Crystal & Symmetry & Case & Functional & Remark & Isotropic ¹¹⁹Sn hyperfine coupling a [MHz] & Axial ¹¹⁹Sn hyperfine coupling b (A∥ = a + 2b) [MHz] \\
\hline
rutile SnO$_{2}$ & - & Al on the Sn site next to Al on the Sn site, charge -1, spin 1/2, about Cs symmetry, nucleus: Sn with 6 O at 2.05 to 2.11 Å, 3.55 Å from the atom with the most spin & r2SCAN on HSE06 geometries & the isotropic part lacks core polarization & 24.0 & -0.51 \\
β-Ga2O3 & C2/m & Li on Ga's site next to Sn on Ga's site, charge +1, spin 1, on the Ga site with 4 O at a mean 1.84 Å and the Ga site with 6 O at a mean 2.00 Å, about Cs symmetry, nucleus: Sn with 6 O at 2.01 to 2.12 Å, part of the defect, 4.49 Å from the atom with the most spin & DD-PBE0 on HSE06 geometries & the isotropic part lacks core polarization & 3.90 & -0.18 \\